Formula & Symmetry & System & Theory & Remark & Result \\
\hline
AlN & - & Tc_{Al}, net magnetization 5 μB (q = -1), 4 μB (q = -2) & DD-r2SCAN + one-dimensional multiphonon theory with HSE06 coupling & such values missed their lab check badly, and real capture can be far faster & σ_n(T = 300 K) for direct multiphonon capture of an electron at a defect of charge -1 5.2e-17 cm² \\
GaInO4Zn & P2/m & Sn_{Ga}-V_{In} pair, cation-ordered model, 6-fold O-coordinated In site, mean neighbour distance 2.19 Å, spin moment 1 μB at charge -1 and 0 μB at charge -2 & DD-r2SCAN + one-dimensional multiphonon theory with HSE06 coupling & the same atoms are lower as another defect; from an extrapolated curve; such values missed their lab check badly, and real capture can be far faster & hole capture cross section by direct multiphonon emission at room temperature for the defect in charge state -2 6.6e-15 cm² \\
quartz (O2Si) & P3221 & P_{Si}-H_{i} pair, net magnetization 0 μB (q = 0), 1 μB (q = -1) & HISS + one-dimensional multiphonon theory with HSE06 coupling & one charge is never the lowest (negative U); one vibration describes it poorly; such values missed their lab check badly, and real capture can be far faster & σ_n(T = 300 K) for direct multiphonon capture of an electron at a defect of charge 0 1.3e-23 cm² \\
monoclinic O2Zr & - & Au_{Zr}, net magnetization 0 μB (q = -1), 1 μB (q = -2) & HSE06 + one-dimensional multiphonon theory & the host also self-traps holes; other routes probably dominate; such values missed their lab check badly, and real capture can be far faster & hole capture cross section by direct multiphonon emission at room temperature for the defect in charge state -2 3.8e-23 cm²; hole capture cross section by direct multiphonon emission at 150 K for the defect in charge state -2 5.9e-24 cm²; hole capture cross section by direct multiphonon emission at 450 K for the defect in charge state -2 4.2e-22 cm²; C_p (300 K, direct multiphonon capture, defect charge q = -2 before capture) 2.5e-16 cm³/s; E_a(σ_p) near 300 K, q = -2 before capture 0.13 eV \\
alpha-Al2O3 & R-3c & Re on Al's site, net spin 2 μB at charge +2 and 3 μB at charge +1 & r2SCAN + one-dimensional multiphonon theory with HSE06 coupling & depends on where the coupling is taken; such values missed their lab check badly, and real capture can be far faster & hole capture cross section by direct multiphonon emission at room temperature for the defect in charge state +1 2.6e-19 cm² \\
4H-CSi & - & O_{C}-Sc_{Si} pair, hexagonal C site plus cubic (k) Si site, M(q = +1) = 0 μ_B, M(q = 0) = 1 μ_B & DD-r2SCAN + one-dimensional multiphonon theory with HSE06 coupling & the carrier changes its orbital on the way; from an extrapolated curve; near or past the s-wave limit, so it only shows fast capture; such values missed their lab check badly, and real capture can be far faster & σ_n(T = 300 K) for direct multiphonon capture of an electron at a defect of charge +1 1.9e-13 cm² \\
tetragonal rutile O2Sn & - & Mo_{Sn}, net magnetization 1 μB (q = +1), 2 μB (q = 0) & HISS + one-dimensional multiphonon theory with HSE06 coupling & other routes probably dominate; depends on where the coupling is taken; such values missed their lab check badly, and real capture can be far faster & hole capture cross section by direct multiphonon emission at room temperature for the defect in charge state 0 2e-23 cm² \\
tetragonal O3SrTi & I4/mcm & Ir_{Ti}, net magnetization 2 μB (q = +1), 1 μB (q = 0) & r2SCAN + one-dimensional multiphonon theory with HSE06 coupling & the carrier changes its orbital on the way; depends on the cell's size; may include a distortion of the host itself; from an extrapolated curve; other routes probably dominate; such values missed their lab check badly, and real capture can be far faster & σ_n(T = 300 K) for direct multiphonon capture of an electron at a defect of charge +1 6.3e-16 cm² \\